DFT results

At the PBEsol level, LaCu2 (P6/mmm) (remark: without LO-TO splitting) shows a top zone-centre optical mode of 193 cm⁻¹. At the GW (G₀W₀@PBEsol) level, loellingite FeAs2 shows a computed E_g (direct) of 0.636 eV. According to PW91, CdZnSSe (R3m) has a cell volume per atom of 24.6 A^3/atom. According to PBEsol, gamma-TiAl (P4/mmm) has a c-axis resistivity–mean free path product of 10.15 10⁻¹⁶ Ω m². At the r2SCAN level, Sc2Si (P6_3/mmc) (remark: without LO-TO splitting) shows a top zone-centre optical mode of 327 cm⁻¹. At the PBEsol level, Ir2B (Fm-3m) shows a mass per unit volume of 17.81 g/cm³, a mean nearest-neighbour distance of 2.287 Å, a length of lattice vector a of 5.283 Å and a mean distance d_avg of the 8 nearest atoms from the B site of 2.287 Å. According to PET-OMAD-S (machine-learned potential), AlB2-type ScB2 (P6/mmm) has a single-crystal elastic constant C44 of 169.7 GPa, a Γ-point frequency of the computational cell's topmost phonon branch of 766.5 cm⁻¹, a Voigt-Reuss-Hill Poisson ratio ν_VRH of 0.120, a longitudinal wave velocity of the polycrystalline aggregate of 10.58 km s⁻¹, a v_t (polycrystal) of 6.951 km s⁻¹ and a Debye characteristic temperature from elastic data of 1058 K. In the lab, it shows a Debye temperature of 790 K (AlB2 type, calorimetric, corrected value from low-temperature heat capacity). At the PBE level, Ag2O (P-3m1) (lattice fixed to that of Ti2O) shows a D(E) averaged from about 0.2 eV below to about 0.2 eV above E_F of 0.520 states/eV per atom and a ⟨v_F⟩ of 4.673 10⁵ m/s.